The initial uptake of MoCl5 after the inhibitor butylphosphonic acid (100 Pa; a full layer wherever it stays) on TiN(111), with a full layer of O in the places of the next N, and H on one O in three versus amorphous SiO2 with 4.1 OH per nm² (precursor at 10 Pa) was studied in transition-state theory on optB88-vdW//r²SCAN+rVV10 (no better than guessing on published processes) (remark: r2SCAN+rVV10 missed its lab check on sticking probabilities; first steps on ideal surfaces, not a film's selectivity; one patch of a glass that a learned potential made; the slab has a lower form; this approach missed its lab check on selectivity; uptake on SiO2 is rough; uptake on oxidised TiN is rough), where its log10 of the uptake rate on oxidised TiN over that on SiO2 at 250 °C equals 2.4, its log10 of the uptake rate on oxidised TiN over that on SiO2 at 400 °C equals 2.8 and its log10 of the uptake rate on oxidised TiN over that on SiO2 at 550 °C equals 3.1.